Calculations on Ag5Cu in P4/mmm with MACE-MPA-0 (machine-learned potential) yield a bulk modulus B of 87 GPa.

Calculations on rhombohedral intermetallic Hf2MoMn3 in R-3m, no. 166 with r²SCAN (remark: doubtful) yield a bulk modulus B of 150 GPa.

With r²SCAN, we obtain for rhombohedral BiBa2AsO6 in R-3, no. 148 (lattice parameters set to Ba2BiSbO6 values) (remark: doubtful) a bulk modulus B of 94 GPa.

With r2SCAN+D3(BJ), we obtain for monoclinic Re2Mo2S7Te in Pm, no. 6 a bulk modulus B of 49 GPa.

Calculations on tetragonal cadmium tin telluride (CdSnTe2) in P4/mmm, no. 123 with PET-OMat-S (machine-learned potential) yield a bulk modulus B of 42 GPa.

Calculations on V2CrIr9 in P4/mmm with r²SCAN yield a bulk modulus B of 333 GPa.

With PET-MAD-S 1.6 (machine-learned potential), we obtain for ZrPtGe in Pnma a bulk modulus B of 154 GPa.

With SevenNet-0 (machine-learned potential), we obtain for monoclinic tin lead germanide (SnPbGe2) in Cc, no. 9 a bulk modulus B of 42 GPa.

Calculations on BaMoS3 in Pm-3m with PBEsol yield a bulk modulus B of 98 GPa.

Calculations on trigonal Al5InSbAs5 in P3m1, no. 156 with SevenNet-0 (machine-learned potential) yield a bulk modulus B of 58 GPa.

With PBEsol+U, we obtain for cubic strontium uranium magnesium oxide (Sr2UMgO6) in Fm-3m, no. 225 a bulk modulus B of 120 GPa.

Calculations on ZrGe2 in P6222 with PBEsol yield a bulk modulus B of 126 GPa.

Calculations on tetragonal yttrium copper zinc germanide (YCuZnGe2) in I4mm, no. 107 with PET-OMat-S (machine-learned potential) yield a bulk modulus B of 81 GPa.

Calculations on trigonal ZnCd5STe5 in P3m1, no. 156 with Stillinger-Weber (force field) yield a bulk modulus B of 47 GPa.

Calculations on monoclinic intermetallic CoAgNi6 in P2/m, no. 10 with SevenNet-l3i5 (machine-learned potential) yield a bulk modulus B of 209 GPa.

Calculations on orthorhombic calcium aluminum fluoride (CaAlF5) in Immm, no. 71 with SevenNet-0 (machine-learned potential) yield a bulk modulus B of 79 GPa.

With PBEsol, we obtain for MnPt5Ga4 in P4/mmm a bulk modulus B of 191 GPa.

With PET-OMat-S (machine-learned potential), we obtain for orthorhombic MnGe2SeTe2 in Immm, no. 71 (remark: not the ground state) a bulk modulus B of 50 GPa.

With PBEsol, we obtain for cubic intermetallic La3RuPb in Pm-3m, no. 221 (lattice parameters set to La3RuSn values) a bulk modulus B of 60 GPa.

Calculations on LiRa2ReO6 in Fm-3m with PBEsol yield a bulk modulus B of 91 GPa.

With PET-OMat-S+D3(BJ) (machine-learned potential), we obtain for cubic intermetallic LiVRhTl in F-43m, no. 216 a bulk modulus B of 150 GPa.

With SevenNet-l3i5 (machine-learned potential), we obtain for cubic intermetallic LaGa2 in Fd-3m, no. 227 a bulk modulus B of 57 GPa.

Calculations on hexagonal lanthanum zinc silicide (La3Zn4Si2) in P-62m, no. 189 with r²SCAN yield a bulk modulus B of 67 GPa.

Calculations on trigonal Bi2S2ICl in P3m1, no. 156 with PET-MAD-S 1.6+D3(BJ) (machine-learned potential) yield a bulk modulus B of 24 GPa.